Crystal & Space group & System & Method & Remark & Result \\
\hline
a-Ga2O3 & - & O atom (bonded to 3 Ga; to 4 Ga without the defect; 3.92 Å from the defect) at interstitial H (charge -1; as H on metal; nearest metals Ga at 1.6 Å, Ga at 1.9 Å, Ga at 2.9 Å, Ga at 3.0 Å and Ga at 3.4 Å) & r2SCAN meta-GGA & such values missed their lab check; a learned potential made the glass; usually not the lowest form at this charge; includes a lasting rearrangement of the glass; the sign means little, as η is near 1 & quadrupole coupling C_Q of ¹⁷O 3.82 MHz; field-gradient asymmetry η 0.91 \\
clean monoclinic HfO2(-111) surface & - & N atom (in C2H6N; bonded to 2 C, and to Hf of the surface) of the adsorbed product of the step Sn(NMe2)4 → Sn(NMe2)3* + NMe2*, coverage 0.76 × 10¹⁴ cm⁻² & HSE06 ΔSCF on r2SCAN+rVV10 geometries & its lab check passed, but had no case like this; the product may have lower forms & core-level N 1s binding energy (from the vacuum level of the adsorbate-free surface, calibrated to one measured line) 402.14 eV \\
amorphous mixed oxide of indium, gallium and zinc in the atomic proportions 3:2:1 & - & O atom (bonded to 3 In and 1 Ga; 3.08 Å from the defect) at interstitial H (charge -1; as a hydroxyl; nearest metals Ga at 2.3 Å, In at 2.3 Å, In at 2.6 Å, In at 2.9 Å and Ga at 2.9 Å) & LAK on r2SCAN geometries & such values missed their lab check; a learned potential made the glass; it may ionize in a larger cell; metals trap two of the electrons, and in HSE06 such forms are almost never as stable as charge +1 & quadrupole coupling C_Q of ¹⁷O 2.74 MHz \\
gas-phase protolysis Ti(CH3)2Cp2 + CH3OH → Ti(CH3O)(CH3)Cp2 + CH4 & - & - & PBE0-D3(BJ)//ωB97X-D3(BJ) & the same calculation in ωB97M-V missed its lab check on activation energies & activation enthalpy at 298 K (from separated reactants, singlet path) 61.1 kJ/mol \\
amorphous indium-gallium oxide (1:5 In:Ga) & - & Ga atom (bonded to 5 O at 1.88 to 2.06 Å), defect-free, melt-quenched sample 5 & r2SCAN meta-GGA & such values missed their lab check; a learned potential made the glass & quadrupole coupling C_Q of ⁷¹Ga 18.6 MHz; field-gradient asymmetry η 0.88 \\
the aqueous half-reaction [MoO3F(H2O)]⁻ + H2O + H⁺ + e⁻ ⇌ [MoOF(OH)3(H2O)]⁻ & - & - & PBE0-D3(BJ)/SMD//B3LYP-D4 with no outer waters & the same calculation in ωB97M-V/SMD missed its lab check; the method's mean absolute error on like measurements is 0.38 V & standard reduction potential vs SHE -0.11 V \\
platinum & Fm-3m & freestanding 1.13-nm-thick (111)-oriented thin film, 5 atomic planes, ordered array of 7.5 N adatoms per nm² on the upper surface, at 300 K, current flow in the [10-1] direction & DFT (PBEsol) & not checked against measurements; the adsorbed layer is unstable against desorbing as molecules & ballistic conductance per width (Fermi level shifted by -0.2 eV) 19.4 G₀/nm; ballistic conductance per width (Fermi level shifted by -0.1 eV) 20.2 G₀/nm; ballistic conductance per width (Fermi level shifted by +0.1 eV) 16.0 G₀/nm; ballistic conductance per width (Fermi level shifted by +0.2 eV) 13.5 G₀/nm \\
gaseous Rh(CH3S)F5 & - & - & PBE0-D3(BJ)//ωB97X-D3(BJ) & spin-contaminated; a ground state's spin is unsure; a species has a lower, rearranged form & energy of the quartet relative to the doublet 0.7 kJ/mol \\
reaction of GeCl2(OH)2 with H2O to form GeCl(OH)3 and HCl in the gas phase & - & - & PBE0-D3(BJ)//ωB97X-D3(BJ) & the same calculation in ωB97M-V missed its lab check on activation energies; part of the path wasn't followed, so the barrier may be higher & activation enthalpy at 298 K (from separated reactants, singlet path) 43.3 kJ/mol \\
reaction Hf(CH3)2(Cp)* → Hf(CH3)2* + (Cp)* on Si-terminated HfSi(210) (axes b < c < a) & - & - & optB88-vdW//rev-vdW-DF2 & the same calculation in rev-vdW-DF2 missed its lab check; DFT didn't follow the whole path & activation barrier from the adsorbed reactant 1.35 eV \\
(CH3)2NNH2 adsorbed on Mo(110) with an F precoverage of 10.7 nm⁻² & - & periodic surface cell of 1.12 square nanometres & r2SCAN+rVV10//rev-vdW-DF2 & the same calculation in rev-vdW-DF2 missed its lab check on clean surfaces; the layer rearranges into a higher form than its reference, and a lower one may exist; the layer has a lower arrangement that the search missed & adsorption energy (negative if bound) -2.11 eV; change in adsorption energy from the clean surface (positive if weaker) -0.14 eV \\
W(110) (clean surface) & - & surface W atom (bonded to H and 10 W, and to 2 C of the adsorbate; 0.1 Å above the adsorbate-free surface's top heavy atom) beside intact adsorbed tricarbonyl(1,3-cyclohexadiene)ruthenium, coverage 0.88 × 10¹⁴ cm⁻² & RPBE ΔSCF on r2SCAN+rVV10 geometries & its lab check passed, but had no case like this; partly dissociated, with a bond stretched by over 18% & core-level W 4f7/2 binding energy (from the Fermi level, calibrated to one measured line) 31.38 eV; core-level W 4f7/2 binding-energy shift (relative to the substrate's own line) -0.01 eV \\
amorphous mixed oxide of indium, gallium and zinc in the atomic proportions 5:1:3 & - & O atom (bonded to 3 In and 1 Zn at 2.00 to 2.22 Å), defect-free, melt-quenched sample 6 & HSE06 on r2SCAN geometries & such values missed their lab check; a learned potential made the glass & quadrupole coupling C_Q of ¹⁷O 4.87 MHz \\
bixbyite In2O3 & Ia-3 & Zn on In's site next to interstitial H, in its lowest form at each charge & DD-r2SCAN & the supercell may bias an open shell's anisotropy; not checked against measurements & lowest principal value of the elastic dipole (positive if it expands the crystal) (charge +1, Fermi level at the valence band top) -1.5 eV; middle principal value of the elastic dipole (positive if it expands the crystal) (charge +1, Fermi level at the valence band top) 0.3 eV; highest principal value of the elastic dipole (positive if it expands the crystal) (charge +1, Fermi level at the valence band top) 3.3 eV \\
O dangling bond backed by one Hf near the amorphous HfO2/monolayer MoS2 interface & - & 1.4 Å into the amorphous HfO2 from interface 1, total charge 0, reaction: O-H + H′2 → O-H′ + HH′ & HISS & one path at one site in one model; not checked against measurements & reaction energy (final less initial state) 0.00 eV \\
amorphous mixed oxide of indium, gallium and zinc in the atomic proportions 1:3:6 & - & O atom (neighbours Ga at 1.89 Å (which has 4 O), Zn at 2.00 Å (4 O), In at 2.15 Å (5 O), Zn at 2.16 Å (3 O); 2.4 Å from the defect) at an O vacancy (charge 0; the missing O was bonded to 1 Ga and 3 Zn; nearest metals Zn at 1.5 Å, Ga at 2.2 Å, Zn at 2.4 Å, Zn at 2.6 Å and Ga at 3.1 Å) & r2SCAN with a full core hole & such values missed their lab check; a learned potential made the glass; it may ionize in a larger cell & shift of the onset of the O K-edge absorption (relative to the same atom without the defect) -0.66 eV; shift of the centroid of the O K-edge absorption (relative to the same atom without the defect) -0.38 eV \\
F-modified Al(110) (1.1 F nm⁻² added to the bare surface) & - & recoil ejection of F from the surface, F knocked outward at 0° to the surface normal, no atom higher, 1 F-Al bond to the substrate, 0.90 nm² supercell at 0 K & r2SCAN molecular dynamics & not checked against measurements & outward kinetic energy left to the F once it has escaped (estimated after a recoil of 8.008 eV) 1.88 eV \\
intermediate of the gas-phase ligand exchange NiCp(NO) + AlH3 → NiH(NO) + AlH2Cp & - & on the singlet surface, new bonds made with the old ones still present & ωB97X-D3(BJ) & spin-contaminated & entropy at 298 K and 1 bar relative to the separated reactants -121.8 J/(mol K); Ni-Al distance (additional bond between the two reactants) 2.72 Å; Ni-Al Mayer bond order (additional bond between the two reactants) 0.25; total Hirshfeld charge on the first reactant's atoms 0.14 e; magnitude of the net spin population on the first reactant's atoms 0.04 \\
β-Si3N4 & P63/m & S on N's site, 2c (on the threefold axis) N site, charge -1 & PBEsol (partly with r2SCAN force constants) + T-matrix & not checked against measurements; the defect's scattering is probably a little low; a charged defect's resonance can depend on the cell's size; this method makes the pure crystal's conductivity far too high & lowest resonant phonon-scattering frequency (sharp or broad, from the scattering phase shifts) 4.8 THz \\
wurtzite gallium nitride & - & v_Ga-Al_Ga complex, charge -2, C1 symmetry, local vibrational mode: the 5th highest of 5 found about its light atoms, in a phonon gap & r2SCAN meta-GGA & - & share of the mode's kinetic energy (on the defect's Al) 0.33; share of the mode's kinetic energy (on a nearby N, the higher in share of 2 such) 0.12; share of the mode's kinetic energy (on a nearby Ga) 0.08; share of the mode's kinetic energy (on a nearby N, the lower in share of 2 such) 0.06; share of the mode's kinetic energy (on an N 1.91 Å from the defect's Al) 0.05; angle of the motion from the c axis (for the defect's Al) 16 degrees \\
wurtzite AlN & P63mc & Ge on Al's site next to interstitial N, charge -1, spin 1/2, about Cs symmetry, nucleus: Al with 4 N at 1.87 to 1.89 Å, 3.21 Å from the atom with the most spin, mean of 2 alike & DD-PBE0 on HSE06 geometries & this charge is never the stable one; the isotropic part lacks core polarization & isotropic ²⁷Al hyperfine coupling a 8.38 MHz; axial ²⁷Al hyperfine coupling b (A∥ = a + 2b) 1.34 MHz \\
subsurface interstitial O under the Si-terminated C49-TiSi2(021) surface & - & axes a < c < b, 1.2 O atoms/nm², most stable site up to 2.37 Å deep & rev-vdW-DF2 & the real surface would probably be partly covered by its own adatoms; metastable, as a structure with a displaced host atom lies lower & largest displacement of a host atom 0.79 Å; strain energy of the host lattice 0.87 eV \\
w-Al0.67Sc0.33N(0001) capacitor (Mo(110) electrodes, shorted, V = 0) & - & 8 cation planes thick, ordered alloy with zigzag chains of the rarer cation, bcc Mo strained to fit the film, single domain, with Si in place of all the outermost cations at its top interface, polarized away from the top interface, planes counted from the interface that the polarization points away from & r2SCAN+rVV10 & not checked against measurements; an interface reacted & out-of-plane polar cation-anion offset in cation plane 7 0.52 Å; out-of-plane polar cation-anion offset in cation plane 8 0.55 Å \\
Ge dangling bond (backed by two Si and one Ge) with added OH near the interface of SiO2 on relaxed Si0.25Ge0.75(001) & - & Si0.25Ge0.75 side of interface 1, d = 1.4 Å & HSE06 hybrid DFT & one site in one model; its depth differs with its charge & net spin moment (charge state 0) 0.00 μB \\